DFT results

Q: What does r2SCAN give for SbAs2P (P4mm)?
A: The DOS at the Fermi level (SOC included) is 0.10 per eV per atom.

Task: estimate the r2SCAN result for Ca₂RhPt₃Ga₄ (P4̄m2).
Answer: DOS at the Fermi level (SOC included) 0.36 per eV per atom

Q: What does r2SCAN+rVV10 give for Ag5PTe2Se4 (Amm2)?
A: The DOS at the Fermi level (SOC included) is 0.17 per eV per atom.

Q: What does r2SCAN+rVV10 give for Cs₂Zn₂PuTe₄ (C2/m)?
A: The DOS at the Fermi level (SOC included) is 0.43 per eV per atom.

Task: estimate the r2SCAN+rVV10 result for LaBi₂Cu₂O₄S₂ (I4/mmm).
Answer: DOS at the Fermi level (SOC included) 0.38 per eV per atom

Task: estimate the r2SCAN result for BaPd₄CuSb₂ (R3̄m).
Answer: DOS at the Fermi level (SOC included) 0.59 per eV per atom

Task: estimate the r2SCAN result for Ba₂Au₂Zn₁₅ (R3̄m).
Answer: DOS at the Fermi level (SOC included) 0.40 per eV per atom

Q: What does r2SCAN give for Hf2NbAg (P4/mmm)?
A: The DOS at the Fermi level (SOC included) is 0.91 per eV per atom.